DFT results

* CaBi2O6 in P42/mnm, neutral O vacancy (site 1 of 2), 36-atom cell: PBEsol (remark: doubtful) net spin magnetic moment per cell 0.222 Bohr magnetons, largest on-site spin moment 0.047 Bohr magnetons
* In8P5As3 in P3m1, neutral vacancy on the indium sublattice (V_{In}) (site 3 of 8), calculated in a cell of 48 atoms: PBEsol (remark: doubtful: the moment doesn't fit the electron count, so bands are partly filled on this k-mesh) net spin magnetic moment per cell 0.705 Bohr magnetons, largest on-site spin moment 0.170 Bohr magnetons